First-principles data

| compound | space group | system | theory | remark | result |
|---|---|---|---|---|---|
| clean (110) surface of tungsten | - | reaction triazole → C2H2N3* + H* (by N-H scission; triazole = 1,2,4-triazole), A = 1.13 nm² per cell | r²SCAN+rVV10 | not checked against measurements | reaction energy with the products still adsorbed and the surface annealed, referenced to the separated reactants -2.97 eV |
| surface reaction Al(CH$_{3}$CH(CH$_{2}$)CH$_{3}$)3Cl(ads) → Al(CH$_{3}$CH(CH$_{2}$)CH$_{3}$)2Cl(ads) + CH$_{3}$CH(CH$_{2}$)CH$_{3}$(ads) on IrAl(110) with mixed Al/Ir termination | - | - | harmonic transition-state theory on r²SCAN+rVV10//rev-vdW-DF2 | the same calculation in rev-vdW-DF2 missed its lab check on barriers; a bond is so stretched that an adsorbate may be little more than its pieces; the path may not begin at the reactant's pose; DFT didn't follow the whole path | decadic logarithm of the forward rate coefficient in s⁻¹ at 200 °C 11.8; decadic logarithm of the forward rate coefficient in s⁻¹ at 300 °C 12.0; decadic logarithm of the forward rate coefficient in s⁻¹ at 400 °C 12.1 |
| gas-phase ion-pair formation e⁻ + GeCl4(NHMe2) → GeCl3(NHMe2)⁺ + Cl⁻ + e⁻ | - | - | PBE0-D3(BJ)//ωB97X-D3(BJ) | not checked against measurements | minimum energy thermochemically required for the reaction at 0 K 5.84 eV |
| gaseous TeOCl2 | - | name: dichlorooxotellurium | CCSD(T)//ωB97X-D3(BJ) | - | EA_ad 2.62 eV |
| [MoF$_{6}$(OH)]⁻ = [MoOF$_{6}$]²⁻ + H⁺ (aqueous) | - | - | r²SCAN-D4/SMD//B3LYP-D4 with no outer waters and a literature proton hydration energy | the same calculation in ωB97M-V/SMD missed its lab check; the method's mean absolute error on like measurements is 4.0 log units | negative base-10 logarithm of the acid dissociation constant at 25 °C -8.5 |
| bare monoclinic HfO2(001) | - | ordered monolayer of the phosphonic acid C18H39O3P (R-PO(OH)2 → RPO3H* + H*, R = octadecyl, H* on a surface anion), 3.79 molecules per nm², 1 per cell | BEEF-vdW on rev-vdW-DF2 geometries | not checked against measurements | monolayer formation energy per molecule from the uncoated substrate and the vapor (negative values favorable) -3.76 eV |
| cyclo[CH(SiH$_{2}$)CHCHCHCH]* → Cp(ads) + SiH$_{2}$* on the Si-terminated (10-12) surface of NbSi$_{2}$ | - | - | r²SCAN+rVV10//rev-vdW-DF2 | the same calculation in rev-vdW-DF2 missed its lab check | activation energy from the adsorbed reactant 1.01 eV |
| H-covered InP(110) at a coverage of 4.1 H atoms/nm², starting from the clean surface | - | reaction H(g) → H(surface), surface area of 1.47 nm² per cell | HSE06//r²SCAN+rVV10 | r2SCAN+rVV10 missed its lab check on metals | average ΔE of reaction over the coverage range from zero to the present coverage -2.47 eV |
| diamond-cubic germanium | Fd-3m | V$_\text{Ge}$-O$_\text{i}$, at the measured lattice, charge -1, spin 1/2, about Cs symmetry, nucleus: O with 2 Ge at 1.84 Å, part of the defect, 2.89 Å from the atom with the most spin | DD-PBE0 on HSE06 geometries | probably depends on the cell's size; sensitive to the k-mesh | quadrupolar coupling constant χ of oxygen-17 -8.73 MHz; net unpaired spin inside the atomic Voronoi polyhedron 0.028 electrons |
| Al (aluminum) | Fm-3m | fluorine interstitial at a coherent twin boundary (CTB) lying on (111), relative to the most stable bulk site | RPBE on rescaled r²SCAN geometries (VASP) | not checked against measurements | segregation energy at a site with 4 aluminum neighbours, 1.7 Å from the fault centre -0.027 eV |
| clean (110)-oriented GaAs surface | - | C atom (bonded to H and 2 C; one of 3 alike) of intact adsorbed pyridine, adsorbate coverage of 0.74 per nm² | r²SCAN on r²SCAN+rVV10 geometries | less sure, as electrons probably drifted into a level that the hole pulls down | Bader atomic charge q(C) in the core-hole final state, hole charge counted -1.25 e; Bader electrons gained by the adsorbate upon core-hole creation (overestimates the charge transfer) 0.35 |
| the aqueous cleavage of the W-O bond of WO2(OH)-OWO2OH (a cluster model of WO3) by OH⁻ | - | 2 further explicit waters, etchant at 1 mol/L, hydrolysis | ωB97M-V/SMD//B3LYP-D4 | this method missed its lab check; includes the metal's uptake of water; the metal may hold too few waters; forms with a further bridge, which can be much lower, were left out | electronic energy ΔE of the prereaction complex referenced to the free reactants -185.3 kJ mol⁻¹; ZPE-uncorrected electronic energy of the W–O scission saddle point relative to the separated-reactant limit -163.3 kJ mol⁻¹; electronic energy of the post-reactive complex measured from the reactants at infinite separation -168.3 kJ mol⁻¹ |
| Cl substituting for N in a stack of amorphous HfO$_{2}$ sandwiched between TiN(001) electrodes, with 5.2 nm⁻² of excess O | - | interface 1, electrode-side interfacial plane, coordination 1 Hf + 5 Ti, 8.6×10^13 cm^-2 | LAK | one site in one model; includes another atom's leaving its site; not checked against measurements | E$_{form}$ (E$_{F}$ = electrode Fermi level, μ referenced to molecular Cl$_{2}$ and N$_{2}$) 1.31 eV |
| OH-terminated amorphous SiO$_{2}$ (4.1 OH nm⁻²) | - | reaction O-H* + MoCl5 → O-MoCl4* + HCl at a full inhibitor layer of butylphosphonic acid (bound by BuPO3H2 + OH* → PC4H10O3* + H2O; 3.4 per nm²), A = 1.45 nm² per cell | rev-vdW-DF2//r²SCAN+rVV10 | not checked against measurements; one patch of a glass that a learned potential made; the slab has a lower form | reaction energy to the fully separated products, referenced to the separated reactants 0.78 eV |
| F-43m GaAs host with silicon incorporated at 3.12% of the gallium lattice positions (6.9×10²⁰ cm⁻³) | - | periodic charge-neutral doping, pristine r2SCAN lattice constants | r2SCAN | not checked against measurements; rough, as the carriers share unlike valleys | computed band gap change due to dopant-induced lattice strain alone -0.026 eV |
| Nb at the coincidence interface of Mo(110) with TiN(001) | - | substituting on the most open Mo site, one solute atom per 0.84 nm², matched at 12:10 surface cells, rotated by 26.2°, TiN strained by -1.9% and -4.1% | r2SCAN | not checked against measurements; an idealized interface, with no sites tried inside the TiN | segregation energy ΔE$_{seg}$ from a bulk Mo substitutional site (negative if bound) -0.17 eV |